DFT results

Q: What does MACE-MPA-0 (machine-learned potential) give for PdPt2Ge4 (P2/m)?
A: The enthalpy of formation is -0.4 eV per atom.

Task: estimate the LDA result for LaLu3W6O24 (P1) (remark: doubtful: it includes the strain energy of another functional's geometry).
Answer: enthalpy of formation -3.0 eV per atom

Task: estimate the r2SCAN result for Ti2W2CN (I-4m2).
Answer: enthalpy of formation -0.6 eV per atom

Q: What does SOGGA give for CdHgZn2Sn4Sb8 (C2) (remark: doubtful: it includes the strain energy of another functional's geometry)?
A: The enthalpy of formation is 0.1 eV per atom.

Q: What does HSE06 give for Mn4FeRu3Ni4Ga4 (P-43m) (remark: doubtful)?
A: The enthalpy of formation is -0.3 eV per atom.

Q: What does r2SCAN give for W2MoSi5C8 (R3m)?
A: The enthalpy of formation is 0.1 eV per atom.

Q: What does r2SCAN give for NiSn2 (Pnma)?
A: The enthalpy of formation is -0.1 eV per atom.

Task: estimate the LDA result for Y3In3ZrTe8 (R-3m) (remark: doubtful: it includes the strain energy of another functional's geometry).
Answer: enthalpy of formation -0.9 eV per atom

Task: estimate the PBEsol result for CaNiGa2 (Cmcm).
Answer: enthalpy of formation -0.5 eV per atom

Task: estimate the GAM result for HfTiNiSi2 (I-4m2) (remark: doubtful: it includes the strain energy of another functional's geometry).
Answer: enthalpy of formation -0.6 eV per atom

Task: estimate the PBEsol result for CsScCdCl6 (P312).
Answer: enthalpy of formation -1.9 eV per atom

Task: estimate the SG4 result for Sn4P7N (R3) (remark: doubtful: it includes the strain energy of another functional's geometry).
Answer: enthalpy of formation 0.0 eV per atom